Crystal & System & Functional & Remark & Mo 3d5/2 BE (vs. E$_{F}$, one-point calibration to experiment) [eV] & Mo 3d5/2 chemical shift referenced to the substrate's own Mo 3d5/2 line [eV] & Mo 3d5/2 BE shift from the substrate line (initial-state part only) [eV] & Screening component of the substrate-referenced molybdenum 3d5/2 binding-energy shift [eV] \\
\hline
Mo(110) surface with a 1/2 ML (2×1) oxygen overlayer in threefold sites & surface Mo atom (bonded to H, O and 10 Mo, and to S of the adsorbate; 1.1 Å below the adsorbate-free surface's top heavy atom) beside reacted EtSH (split into C2H5S (on Mo) and H (on Mo)), θ = 0.89 nm⁻² & r2SCAN ΔSCF on r2SCAN+rVV10 geometries & its lab check passed, but had no case like this; other products may be lower & 228.14 & 0.24 & 0.34 & -0.10 \\